When SnGe2SiO8 (C2, monoclinic) is calculated with rigid-ion Morse (force field), the incompressibility is 8 GPa.